Formula	Space group	System	Method	Result
tetragonal CoFe2	I4/mmm	-	phonons alone in PBEsol, with the spins held in order, at 300 K	phonon-limited electrical resistivity at room temperature 2.25 μΩ-cm; electronic mean free path ℓ (300 K, phonon scattering only) 66.9 nm
tetragonal GaAg2BO4	I-4	-	strained cells' levels (r²SCAN, without spin-orbit coupling)	hole deformation potential 3.1 eV
orthorhombic Ga2O3	Cmc21	-	r2SCAN	net magnetic moment μ 0.00 μB per atom
ScZr4Si3	I4/mcm	-	r2SCAN	ρ 5.34 g/cm3; energy of cohesion 5.91 eV per atom; DOS at E_F 0.751 per eV per atom
monoclinic GaAgTeS	Cc	temperature: 900, bands: hse06, carriers: electrons, doping: 19	perturbation theory (r²SCAN)	electronic dielectric constant supplied to AMSET 8.1
monoclinic NbLiO2F2	P21	(100) facet	r2SCAN	ionisation energy 6.02 eV
cubic TiHfN2	Fd-3m	-	r2SCAN	V/N 10.6 Å3/atom
hexagonal Zr2Sc4Si3B3Se3	P-62m	-	r2SCAN	signed distance to the hull of all other phases (positive above) 114 meV atom⁻¹; DOS at E_F 0.16 per eV per atom
tetragonal ScSbO4	P-421m	-	r2SCAN	net magnetic moment μ 0.00 μB per atom
Gd2Y2O4TeF2	I4/mmm	U: 5, valence: 3	r²SCAN+U, with Gd³⁺ and U = 5 eV	highest filled 4f level in r2SCAN+U -7.2 eV; position of the lowest unoccupied 4f level (r2SCAN+U) 4.5 eV
cubic Sn4CuNi3Hf4	P-43m	-	r2SCAN	formation enthalpy -0.58 eV per atom
tetragonal IrInNa2S4	P4122	-	TASK	calculated min. direct gap minus E_g (TASK mGGA) 0.04 eV
La2SbO	P4/nmm	-	r²SCAN+rVV10	shear modulus of elasticity 37 GPa; elastic modulus 96 GPa
orthorhombic IrSiTe	Pbca	-	HSEsol	formation enthalpy -0.70 eV per atom
Mg2VO3	P-3m1	(10-12) surface	r2SCAN	E_surf 1.21 J/m2
hexagonal Bi3CuLa5	P63/mcm	-	PBEsol	calculated E_gap 0.00 eV
tetragonal Al2AuCuTe4	I-4	-	r2SCAN	V/N 28.6 Å3/atom
triclinic GeOs2SiS4	P1	-	r2SCAN	bulk modulus K 135 GPa
trigonal WAl2CN2	P3m1	-	r²SCAN, from the optical spectrum	intraband plasma frequency 2.74 eV
cubic Ta6Pb4O19	I23	-	r2SCAN	formation enthalpy -2.62 eV per atom
tetragonal MnZnS2	I-42d	-	r²SCAN with the gap of HSE06, with independent particles	film k at 193 nm 1.21; film refractive index at 193 nm 2.25
TlGaO2	C2	-	r²SCAN+rVV10	bulk modulus K 72 GPa
Pb2TeF2	I4/mmm	-	r²SCANh	net magnetic moment μ 0.00 μB per atom
trigonal Bi2BaO6	P-31m	-	r2SCAN	bulk modulus K 77 GPa